First-principles data

Crystal	Symmetry	System	Theory	Result
V3PbC	Cmcm	-	r2SCAN meta-GGA	longest distance from C to its first shell of neighbours 2.020 Å
C4H5BrN2O	P-1	-3% equibiaxial strain in (001)	HSE06+D3	longest distance from C to its first shell of neighbours 1.471 Å
C4H5N3O2	P1	external pressure of 6 GPa	HSE06+D3	longest distance from C to its first shell of neighbours 1.392 Å; change in volume -19.54 %
CTe2	Cmce	at 6 GPa	r²SCAN+D3(BJ)	longest distance from C to its first shell of neighbours 1.929 Å; change in volume -32.53 %
C2H2N2O	Pnma	external pressure of 4 GPa	HSE06+D3	longest distance from C to its first shell of neighbours 1.467 Å; change in volume -18.07 %
CSi4	Imm2	-	r2SCAN meta-GGA	longest distance from C to its first shell of neighbours 2.024 Å
C5H4N2O2	P2_1/m	external pressure of 4 GPa	r²SCAN+D3(BJ)	longest distance from C to its first shell of neighbours 1.492 Å; change in volume -14.15 %
SnGeSi7C3	Cm	-4.5% equibiaxial strain in (001)	r2SCAN meta-GGA	longest distance from C to its first shell of neighbours 2.117 Å; strain normal to the (001) plane 3.220 %
C40H24S2	P-1	at 3 GPa	rVV10	longest distance from C to its first shell of neighbours 1.485 Å; change in volume -12.51 %
orthorhombic AgCNS	Pnnm	-2% uniaxial strain along [001]	r2SCAN meta-GGA	longest distance from C to its first shell of neighbours 1.172 Å; mean transverse strain 0.504 %
C4HClN2S2	P21/c	at 1.5 GPa	r²SCAN+D3(BJ)	longest distance from C to its first shell of neighbours 1.442 Å; change in volume -10.13 %
C5FeSe5	C2/c	+1% equibiaxial strain in (100)	r²SCAN+rVV10	longest distance from C to its first shell of neighbours 1.787 Å